Within HSE, Fr2Li3I2Br3 (C2/m) (remark: doubtful: it includes the strain energy of another functional's geometry) is found to have an energy of mixing from Fr2Li3I5 and Fr2Li3Br5 in the C2/m structure of 2.361 meV/atom.